Compound  Symmetry  System  measured  Functional  Result
iridium on BO2-terminated BaZrO3 strained by −2% with strontium and titanium incorporated at the dielectric surface  -  -  -  Ours   (LDA)  equivalent dead-layer thickness 0.167 Å of SiO₂; work of separation 3.84 J m-2
CoSn2(110) slab  I4/mcm, tetragonal  NM calculation  -  DFT-r2SCAN  work function 4.5 eV
Na4BaO3  R-3m, rhombohedral  -  -  DFT-r2SCAN  theoretical density 3.66 g cm⁻³; energy above the lowest-energy combination of other phases 3 meV/atom; cohesive energy of the solid 3.56 eV atom⁻¹
PdP2  C2/c, monoclinic  -  band gap 0.65 eV  DFT-r2SCAN  calculated band gap 0.6 eV